Task: estimate the MACE-MPA-0 (machine-learned potential) result for rhombohedral Ba2PdCu (R3m).
Answer: B0 12 GPa

Q: What does SevenNet-0 (machine-learned potential) give for orthorhombic In3GaAl2Sb6 (Pmm2)?
A: The B0 is 40 GPa.

Q: What does r2SCAN give for monoclinic ordered AlP0.5As0.5 (P2_1/m)?
A: The B0 is 75 GPa.

Task: estimate the EAM (force field) result for orthorhombic ordered Mo0.5W0.5Fe4 (Cmmm).
Answer: B0 185 GPa

Q: What does PBEsol give for trigonal Zr2VMo3N6 (P312)?
A: The B0 is 321 GPa.

Task: estimate the PET-OMAD-S (machine-learned potential) result for orthorhombic Ga6AlAsSb6 (Imm2).
Answer: B0 50 GPa

Q: What does r2SCAN+D3(BJ) give for AlPSe3 (C2/m)?
A: The B0 is 22 GPa.

Task: estimate the MACE-MPA-0 (machine-learned potential) result for orthorhombic MgHg2ZnTe4 (Pmm2).
Answer: B0 37 GPa

Q: What does PET-OMAD-S (machine-learned potential) give for MgZn3S2Te2 (Amm2)?
A: The B0 is 55 GPa.

Q: What does PBEsol give for tetragonal Rb2PoI6 (I4/m)?
A: The B0 is 11 GPa.

Task: estimate the SevenNet-l3i5 (machine-learned potential) result for SrZnO2 (R-3m).
Answer: B0 61 GPa

Q: What does AFQMC give for cubic SrO (Pm-3m)?
A: The B0 is 101 GPa.
In experiments on SrO (Fm-3m), the bulk modulus is 88 GPa (ultrasonics).

Task: estimate the PBEsol result for hexagonal ZrAuIn (P6_3/mmc).
Answer: B0 125 GPa

Task: estimate the PET-OMat-S (machine-learned potential) result for Cu2Ga2SeS3 (C2).
Answer: B0 71 GPa

Q: What does PET-OMAD-S (machine-learned potential) give for zinc-blende BP (F-43m)?
A: The B0 is 160 GPa.
Experimentally, it has a bulk modulus of 170 GPa (zincblende).

Q: What does BEEF-vdW give for hexagonal KGaSi (P6_3/mmc)?
A: The B0 is 32 GPa.

Q: What does BEEF-vdW give for Rb2NaKH4 (Cmmm)?
A: The B0 is 12 GPa.

Task: estimate the PBEsol0+SOC result for monoclinic Cd2Si2PSb3 (C2).
Answer: B0 63 GPa

Task: estimate the MACE-MPA-0 (machine-learned potential) result for tetragonal Nb2MoAu2 (I4/mmm).
Answer: B0 158 GPa

Q: What does PBEsol give for YNiCdSi2 (I-4m2)?
A: The B0 is 117 GPa.

Task: estimate the PBEsol result for tetragonal MoVAl6 (P4/mmm).
Answer: B0 137 GPa

Task: estimate the PET-OMAD-S (machine-learned potential) result for monoclinic Ta3Mo5 (C2).
Answer: B0 232 GPa

Task: estimate the PET-MAD-S 1.6 (machine-learned potential) result for tetragonal LiCaP (P4/nmm).
Answer: B0 50 GPa

Q: What does MACE-MPA-0 (machine-learned potential) give for Zr4Te3S (Pm)?
A: The B0 is 94 GPa.